First-principles data

Calculations on PdHfO4 [Pca21, #29] with DFT-r2SCAN yield a formation energy of -2.1 eV/atom.
With HSE06+D3, we obtain for Ti8Cu3Te [C2/m, #12] a formation energy of -0.2 eV/atom.
With DFT-r2SCAN, we obtain for CsLiMgH4 [P21/m] a formation energy of -0.3 eV/atom.
Calculations on Nb3Fe8Zn [P3m1] with DFT-r2SCAN yield a formation energy of 0.0 eV/atom.
With DFT-r2SCAN, we obtain for MgMn3GeSe2 [P4/nmm, #129] a formation energy of -0.7 eV/atom.
Calculations on Zn3MoO6 [Pban, #50] with DFT-r2SCAN yield a formation energy of -1.7 eV/atom.
With r2SCAN+rVV10, we obtain for Mg2(CH2O2N)(BO3) [Ama2, #40] a formation energy of -1.9 eV/atom.
Calculations on FeNi7 [Fm-3m, #225] with DFT-r2SCAN yield a formation energy of -0.1 eV/atom.
Calculations on Zr9C [P63/mmc, #194] with DFT-r2SCAN yield a formation energy of -0.2 eV/atom.
Calculations on FeInHf2O6 [P-1] with r2SCAN+U yield a formation energy of -2.9 eV/atom.
Calculations on Bi2IrTe5 [P-1, #2] with r2SCAN+rVV10 yield a formation energy of -0.2 eV/atom.
Calculations on CsMn2SbBr2 [Cmcm, #63] with DFT-r2SCAN yield a formation energy of -1.0 eV/atom.
With DFT-r2SCAN, we obtain for CuGaO [P-3, #147] a formation energy of -1.1 eV/atom.
Calculations on LaYGa2O6 [C2/c, #15] with r2SCAN+rVV10 yield a formation energy of -3.0 eV/atom.
With r2SCAN+rVV10, we obtain for SnNb2O7 [Cm] a formation energy of -2.6 eV/atom.
Calculations on Ga2HfTaN5 [Cm, #8] with DFT-r2SCAN yield a formation energy of -1.0 eV/atom.
With r2SCAN+rVV10, we obtain for NbSn2 [I4/mcm, #140] a formation energy of -0.1 eV/atom.
With DFT-r2SCAN, we obtain for RbBeNbO4 [Pna21, #33] a formation energy of -2.7 eV/atom.
Calculations on TaPd2Ge3 [I4/mmm, #139] with DFT-r2SCAN yield a formation energy of -0.1 eV/atom.
Calculations on Ca2Al5F19 [P21/m, #11] with DFT-r2SCAN yield a formation energy of -3.9 eV/atom.
Calculations on Ga2B3 [Cmmm, #65] with DFT-r2SCAN yield a formation energy of 0.3 eV/atom.
With r2SCAN+rVV10, we obtain for ScRhTe3 [Cm, #8] (spin polarisation off) a formation energy of -0.9 eV/atom.
Calculations on CrTh2N4 [I4/mmm] with DFT-r2SCAN yield a formation energy of -1.5 eV/atom.
Calculations on YMoSe3 [C2/m, #12] with DFT-r2SCAN yield a formation energy of -1.3 eV/atom.
With r2SCAN+U, we obtain for Mg4Ni2TcO8 [Pmmn] a formation energy of -2.3 eV/atom.
Calculations on Mg3Ru2In5 [P1] with DFT-r2SCAN yield a formation energy of -0.1 eV/atom.
Calculations on Nb12Mn3Sn [Fm-3, #202] with DFT-r2SCAN yield a formation energy of -0.1 eV/atom.
With r2SCAN+rVV10, we obtain for AlWO5 [P4/nmm, #129] a formation energy of -2.3 eV/atom.
Calculations on HgSc2SiO6 [P-1] with r2SCAN+rVV10 yield a formation energy of -3.0 eV/atom.
Calculations on Cu2ZrRuO6 [P1] with DFT-r2SCAN yield a formation energy of -1.6 eV/atom.
With DFT-r2SCAN, we obtain for ZrNb2O7 [C2/c, #15] a formation energy of -3.1 eV/atom.
In the lab, ZrO2 (monoclinic, P21/c) shows a formation enthalpy of -261.5 kcal/mol (298 K). With DFT-r2SCAN, we obtain for anatase-type ZrO2 [I41/amd, #141] a formation energy of -3.7 eV/atom.